DFT results

| Formula | System | Functional | Remark | Result |
|---|---|---|---|---|
| single W atom adsorbed at the B step edge (triangular microfacet) of Pt(111) | - | transition-state theory on r2SCAN+rVV10 with PBEsol's prefactor | this method missed its lab check on barriers; the adatom is metastable, as it's lower once it enters or rearranges the surface; the slab's magnetism may be an artefact; the prefactor is assumed, and may be tenfold off | per-path rate constant for interlayer exchange down the step at 25 °C 5.1e+09 s⁻¹; per-path rate constant for interlayer exchange down the step at 100 °C 2e+10 s⁻¹; per-path rate constant for interlayer exchange down the step at 250 °C 9.1e+10 s⁻¹ |
| Pca2₁ ZrO₂ with Y on 6.25% and Nb on 6.25% of the cation sites | fully relaxed, one Zr₂₈Y₂Nb₂O₆₄ special quasirandom structure (SQS), single-domain, x_1 along the long axis and x_3 along P, with P referenced to fluorite | LDA | not checked against measurements | elastic tensor component C44 84 GPa; elastic tensor component C55 90 GPa; elastic tensor component C66 127 GPa |
| the reaction Mo(CH3NCH2)(N(CH3)2)* → Mo(N(CH3)2)* + CH3NCH2* on Si-terminated tetragonal MoSi2(112) | - | optB88-vdW//rev-vdW-DF2 | this method puts whole depositions too far uphill | ΔE of reaction with adsorbates at infinite separation 0.47 eV |
| gaseous ZnMe(NHMe) | name: methyl(methylamido)zinc | binary-encounter-Bethe (BEB) theory on Hartree-Fock orbitals with an ωB97M-V threshold | not checked against measurements | total EI cross section (70 eV) 11.3 Å²; total EI cross section (100 eV) 11.1 Å²; total EI cross section (200 eV) 9.17 Å²; total EI cross section (500 eV) 5.69 Å²; total EI cross section (1000 eV) 3.57 Å² |